formula & space group & functional & result \\
\hline
ThSbSe & P4/nmm, no. 129 & phonons alone in r²SCAN, at 300 K & electronic mean free path ℓ at T = 300 K calculated with r²SCAN 8.7 nm \\
Nd2SbTe3 & P4_2/nmc, no. 137 & r²SCAN+rVV10 & cell volume per atom 30.1 Å3/atom \\